First-principles data

crystal	space group	case	functional	remark	result
C3 Ge1 Ta4	P-43m	neutral C-site vacancy, 64-site supercell	r²SCAN	-	DOS within ~0.4 eV of EF 0.427 states/eV per atom
EuGe2-type CaSi2	P-3m1	neutral C interstitial, 27-atom cell	AM05	-	DOS within ~0.4 eV of EF 0.226 states/eV per atom
C1 N2 Sc1 Zr2	P3m1	Nb dopant on a Zr site (next to 3 C and 3 N), 25% Nb-doped	GGA-PBEsol	-	DOS within ~0.4 eV of EF 0.245 states/eV per atom
Ge2 Si4 W3	Fmm2	neutral W-site vacancy (next to 2 Ge and 8 Si), 27-site supercell	GGA-PBE	-	DOS within ~0.4 eV of EF 0.197 states/eV per atom
Si4C3Sn	Pm	-	optB86b-vdW	-	DOS within ~0.4 eV of EF 0.248 states/eV per atom
stannite Cu2CoSiS4	-	neutral Si on the Cu site, 32-site supercell	LDA	not the ground state	DOS within ~0.4 eV of EF 0.453 states/eV per atom; spin polarization around the Fermi energy -91.00 %; total spin moment per cell 8.992 μ_B; largest local spin magnetic moment μ_spin 1.851 μ_B
TaAl3 (tantalum trialuminide)	Cmmm	-	SCAN	-	DOS within ~0.4 eV of EF 0.451 states/eV per atom
C1 Hf4 N4 Ti1	Cm	neutral C on the N site (site 3 of 4), 30-site supercell	GGA-PBE	-	DOS within ~0.4 eV of EF 0.276 states/eV per atom